DFT-PBEsol gives the Ru-Sn compound RuSn [P63/mmc, No. 194] (remark: without LO-TO splitting) an ω_max(Γ) of 198 1/cm.
DFT-r2SCAN predicts that the molybdenum arsenide MoAs2 [C2/m, No. 12] (strained +2.25% in shear between [001] and [010]) (remark: without LO-TO splitting) has an ω_max(Γ) of 303 1/cm.
DFT (LDA) predicts that the Sr-Sn compound SrSn5 [P6/mmm, No. 191] (remark: without LO-TO splitting) has an ω_max(Γ) of 159 1/cm.
DFT-r2SCAN predicts that Na3Ba2CaP2As [Amm2] (on the lattice of Na3Ba2CaP2Sb) (remark: without LO-TO splitting) has an ω_max(Γ) of 213 1/cm.